{"compound": "Im-3m Li(100) on I4/mcm Co2B(110), fit 4", "method": "r2SCAN+rVV10", "work of separation [J/m²]": 2.67, "shortest distance across [Å]": 2.39, "contact potential [eV]": -1.86}
{"compound": "Os(0001) on TiO2(101) (rutile structure)", "method": "r2SCAN+rVV10", "remark": "this method failed a lab check: a work of adhesion's change between two substrates", "work of separation [J/m²]": 1.67, "work of adhesion (at most twice the metal's surface energy) [J/m²]": 1.67, "contact angle [degrees]": 123}
{"compound": "P63/mmc Mg(10-11) on P-3m1 Sm2O2Se(01-11)", "method": "r2SCAN+rVV10 with HSE06 band edges", "remark": "this method failed a lab check: a barrier's change between two metals on one substrate; 4f levels left out", "electron barrier [eV]": 0.672, "hole barrier [eV]": 2.30}
{"compound": "Ge0.9Si0.1O1.71N0.19 on a GaN substrate", "method": "r2SCAN", "remark": "a learned potential made the glass", "insulator density [g/cm³]": 3.58, "insulator's optical permittivity": 2.75}
{"compound": "CH/PtTeSe heterobilayer", "method": "r2SCAN+rVV10 with HSE06 band edges", "electron barrier from the lower sheet into the upper [eV]": 3.38}
{"compound": "trigonal Pr2O2S(0001)/orthorhombic YF3(101) junction", "method": "r2SCAN+rVV10", "work of separation [J/m²]": 1.09, "shortest distance across [Å]": 2.23, "interface dipole [eV]": -0.792}
{"compound": "tetragonal HfO2(100)/rhombohedral Cr2O3(01-12) interface, lattice match 2", "method": "r2SCAN+rVV10 with HSE06 band edges", "valence offset (film less substrate) [eV]": -0.636, "conduction offset (film less substrate) [eV]": 1.12}
{"compound": "YAlO3(001)–Pt(111) interface", "method": "r2SCAN+rVV10", "spacing [Å]": 1.95}
{"compound": "rhombohedral Ba3Nb2O8(0001)/hexagonal GaS(0001) interface", "method": "r2SCAN+rVV10 with HSE06 band edges", "valence offset (film less substrate) [eV]": 0.106, "conduction offset (film less substrate) [eV]": 4.02}
{"compound": "bismuth in copper at 750 K", "method": "r2SCAN", "free energy of segregation to grain boundaries [eV]": -1.03, "segregation energy at the deepest site [eV]": -1.52, "volume added per dissolved atom [Å³]": 16.3}
{"compound": "P63/mmc MoSe2(0001) on I41/a BaWO4(001)", "method": "r2SCAN+rVV10 with HSE06 band edges", "valence offset (film less substrate) [eV]": 2.68, "conduction offset (film less substrate) [eV]": -2.14}
{"compound": "Pm-3m NbIr3(110) on F-43m BeTe(110)", "method": "r2SCAN+rVV10", "shortest distance across [Å]": 2.16, "interface dipole [eV]": 0.708}
{"compound": "Si/Si0.3125Ge0.5625Sn0.125 (substrate: Si0.6875Ge0.3125(001))", "method": "HSE06 + spin-orbit coupling", "electron barrier from the first layer into the second [eV]": 0.368, "hole barrier from the first layer into the second [eV]": -0.822, "theoretical first layer's gap [eV]": 0.918, "theoretical second layer's gap [eV]": 0.464}
{"compound": "tetragonal MnIr(110) deposited on hexagonal CdS(10-10)", "method": "r2SCAN+rVV10 with HSE06 band edges", "remark": "this method failed a lab check: a barrier's change between two metals on one substrate", "electron barrier [eV]": 0.329, "hole barrier [eV]": 1.86}
{"compound": "rhombohedral B(11-20)/cubic BN(110) junction", "method": "r2SCAN+rVV10", "work of separation [J/m²]": 1.49, "shortest distance across [Å]": 1.60, "interface dipole [eV]": 1.23}
{"compound": "Ca(OH)2/arsenene heterobilayer", "method": "r2SCAN+rVV10 with HSE06 band edges", "electron barrier from the lower sheet into the upper [eV]": 2.49}
{"compound": "Fm-3m Rb2Se(110) on C2/m Ga2O3(100)", "method": "r2SCAN+rVV10 with HSE06 band edges", "valence offset (film less substrate) [eV]": 2.18, "conduction offset (film less substrate) [eV]": 0.646}
{"compound": "InP0.875As0.125/Mg0.6875Zn0.3125Se (substrate: InP(110))", "method": "HSE06 + spin-orbit coupling", "hole barrier from the first layer into the second [eV]": 1.16, "theoretical first layer's gap [eV]": 1.24, "theoretical second layer's gap [eV]": 2.97}
{"compound": "cubic Sr3SnO(100)/hexagonal Tb(10-10) junction, lattice match 2", "method": "r2SCAN+rVV10", "work of separation [J/m²]": 1.64, "shortest distance across [Å]": 3.21, "contact potential [eV]": -0.170}
{"compound": "P6/mmm LaGa2(10-12) on Fm-3m TiC(100)", "method": "r2SCAN+rVV10", "work of separation [J/m²]": 2.23, "shortest distance across [Å]": 2.00, "contact potential [eV]": -0.583}
{"compound": "Al(111)/ML MoTe2 junction", "method": "r2SCAN+rVV10 with HSE06 band edges", "remark": "this method failed a lab check: a barrier's change between two contacts, against spectra", "electron barrier [eV]": 0.448, "hole barrier [eV]": 0.928}
{"compound": "cubic ZnAl2O4(111)/monoclinic AlGa3N4(010) [wurtzite (11-20)] interface", "method": "r2SCAN+rVV10 with HSE06 band edges", "valence offset (film less substrate) [eV]": -0.579, "conduction offset (film less substrate) [eV]": 1.73}
{"compound": "Pm-3n Nb3Au(100) on Pnma Na2S5(001)", "method": "r2SCAN+rVV10 with HSE06 band edges", "remark": "this method failed a lab check: a barrier's change between two metals on one substrate", "electron barrier [eV]": 1.94, "hole barrier [eV]": 0.843}
{"compound": "monoclinic Ag2SiS3(10-1)/trigonal BaMg2P2(0001) interface", "method": "r2SCAN+rVV10 with HSE06 band edges", "valence offset (film less substrate) [eV]": -1.47, "conduction offset (film less substrate) [eV]": -0.718}
{"compound": "cubic BaO(100)/cubic CaF2(110) junction, lattice match 2", "method": "r2SCAN+rVV10", "work of separation [J/m²]": 0.550, "shortest distance across [Å]": 2.39, "interface dipole [eV]": -0.385}
{"compound": "trigonal Ge2Sb2Te5(0001)/tetragonal AgLaOS(103) interface", "method": "r2SCAN+rVV10 with HSE06 band edges", "valence offset (film less substrate) [eV]": 0.699, "conduction offset (film less substrate) [eV]": -1.36}
{"compound": "Fm-3m Cu(111) on P42/ncm AuBr(001)", "method": "r2SCAN+rVV10", "remark": "this method failed a lab check: work of separation", "work of separation [J/m²]": 0.422}
{"compound": "Al0.8Ca0.2O1.02N0.25 on a GaN substrate", "method": "dielectric-dependent PBE0", "remark": "a learned potential made the glass", "theoretical insulator gap [eV]": 5.65}
{"compound": "rhombohedral PrAlO3(11-20)/orthorhombic Rb2S3(100) interface", "method": "r2SCAN+rVV10 with HSE06 band edges", "remark": "4f levels left out", "valence offset (film less substrate) [eV]": -1.46, "conduction offset (film less substrate) [eV]": 1.59}
{"compound": "rhombohedral AlF3(01-12)/tetragonal Zr3GeO8(001) interface", "method": "r2SCAN+rVV10 with HSE06 band edges", "valence offset (film less substrate) [eV]": -1.97, "conduction offset (film less substrate) [eV]": 3.06}
{"compound": "monoclinic CuAl(001)/tetragonal BaTiO3(100) junction", "method": "r2SCAN+rVV10", "shortest distance across [Å]": 1.85, "interface dipole [eV]": -0.308}
{"compound": "Au3Y on a HfO2 substrate", "method": "r2SCAN with HSE06 band edges", "remark": "a learned potential made the glass; doubtful", "hole barrier [eV]": 4.09}